Crystal	Symmetry	System	Method	Remark	Result
Y3Fe2Ge7	P2/m	Sb substituting for Ge (site 4 of 4), 1 in 14	LDA	doubtful: the average over energy may be far from the value at the Fermi level itself, and can even change the other way	density of electronic states g(E) within roughly 0.4 eV on either side of the Fermi level 0.578 states/eV per atom
Mo₃VS₄Te₄	No. 44	neutral S monovacancy (next to 2 Mo and 1 V), 24-atom cell	r²SCAN+rVV10	-	average nearest-neighbor outward relaxation at the defect site 0.175 angstrom; maximum atomic displacement in the host lattice 0.524 angstrom